Computed values

Within ωB97X-D3(BJ), gaseous Sb(OMe)2⁻ (singlet, anion of: dimethoxoantimony) is found to have a Sb-O distance (center to ligand) of 2.034 Å and a O-Sb-O angle of 93 degrees. Within ωB97X-D3(BJ), gaseous Sb(OEt)⁻ (doublet, anion of: ethoxoantimony) is found to have a Sb-O distance of 2.045 Å. gaseous SbOF⁺ (doublet, cation of: fluorooxoantimony) was studied in ωB97X-D3(BJ), where its Sb-O distance equals 1.914 Å, its Sb-F distance equals 1.845 Å and its F-Sb-O angle equals 93 degrees. Within B3LYP-D4/C-PCM, the second transition state in the aqueous cleavage of the Sb-O bond of Sb(OH)2-OSb(OH)2 (a cluster model of the native oxide of a III-V compound of Sb) by water (3 further explicit waters, in pure water, associative path; at this point: H transfer) is found to have a Sb-O distance (bond to the leaving group) of 2.177 Å and a magnitude of the imaginary frequency of 751 cm-1.